Calculated properties

crystal	symmetry	system	method	quadrupole coupling eQVzz/h of ¹⁴N [MHz]	net spin on the atom (in its Voronoi cell) [electrons]
wurtzite AlN	-	substitutional Ir on the Al site, charge -1, spin 3/2, about C3v symmetry, nucleus: N with 3 Al at 1.84 Å and 1 Ir at 2.10 Å, 2.1 Å from the atom with the most spin	r2SCAN on HSE06 geometries	1.80	0.155
h-BN	P63/mmc	B on N's site next to a vacancy of N, at the measured lattice, charge 0, spin 1/2, about Cs symmetry, nucleus: N with 3 B at 1.44 to 1.45 Å, 3.59 Å from the atom with the most spin, mean of 2 alike	r2SCAN on HSE06 geometries	-0.03	0.018